## CaPd3Ge (space group Imma)
HSE06 results
remark: doubtful: it relaxed to a cell whose proportions differ from the given one's by over 8%
average DOS within approximately ±0.2 eV of the Fermi level: 0.350 states/eV per atom

## orthorhombic ZrSi5Ge6 (space group C222, no. 21)
r2SCAN results
formation enthalpy: 0.15 eV atom⁻¹

## monoclinic Au2CdSiSe3Te (space group Cm, no. 8)
MACE-MPA-0 (machine-learned potential) results
average volume per atom: 27.7 Å³/atom

## monoclinic AgCu2AsTe3S (space group Cm, no. 8)
HSE06 results
remark: doubtful
computed bandgap: 0.27 eV